Task: estimate the CCSD(T)//ωB97X-D3(BJ) result for the gas-phase dissociative electron attachment e⁻ + MoMe → Mo + CH3⁻ (remark: not checked against measurements).
Answer: thermodynamic threshold energy at 0 K 1.98 eV

Task: estimate the rev-vdW-DF2 result for single Mg atom on free-standing monolayer 1H-TaS2 with a single Ta vacancy (remark: the same calculation in r2SCAN+rVV10 missed its lab check).
Answer: maximum binding energy over all sites, relative to the free atom (positive = bound) 4.80 eV, most favourable site energy per Mg atom relative to bulk Mg -3.43 eV and energy relative to an adatom on the pristine sheet at its deepest site -2.30 eV

Task: estimate the PBE0-D3(BJ)//ωB97X-D3(BJ) result for the gas-phase ion-pair formation e⁻ + CMe2 → CMe⁺ + CH3⁻ + e⁻ (remark: not checked against measurements; a ground state's spin is unsure).
Answer: thermodynamic threshold energy at 0 K 12.15 eV

Q: What does RPBE on rescaled rev-vdW-DF2 geometries give for one hydrogen atom incorporated on the nickel sublattice of NiSi at 0.5 Å below the Ni/Si-terminated (111) face (axes b < a < c, H sits at the side of the vacancy, whose formation is included) (remark: the same calculation in rev-vdW-DF2 missed its lab check on pure metals; metastable, as the impurity lies lower away from the site)?
A: The substitution energy (H taken from gaseous ½ H2, Ni returned to ferromagnetic solid Ni) is 1.46 eV and the ΔE_seg (this site minus the equivalent site at 4.0 Å depth) is -1.04 eV.